First-principles data

PrPtP in P-6m2 by r2SCAN => E_f -1.49 eV/atom
HgIn in R-3m, No. 166 by PBE => E_f -0.01 eV/atom
TiFeRuSi in F-43m by r2SCAN => net magnetization 0.00 μB/atom
BN: monolayer hexagonal BN with 2 C and 2 O added, structure 01e4f2 by r2SCAN => net change in energy since the start -0.95 eV